According to r²SCAN+rVV10, the reaction O-H* + Ru(tmm)(CO)3 → O-Ru(CO)3(tmm·H)* (Ru(tmm)(CO)3 = tricarbonyl(trimethylenemethane)ruthenium) at a full inhibitor layer of acetic acid (bound by AcOH + OH* → C2H3O2* + H2O; 3.4 per nm²) on amorphous SiO2 with 4.1 OH/nm² (1.45 nm² cell) (remark: an unconfirmed saddle; one patch of a glass that a learned potential made; the slab has a lower form) has a length of the reacting H–C bond in the transition-state structure of 1.36 Å, a length of the reacting Ru–O bond in the transition-state structure of 3.63 Å, a length of the reacting O–H bond in the transition-state structure of 1.43 Å and a length of the reacting Ru–C bond in the transition-state structure of 2.37 Å.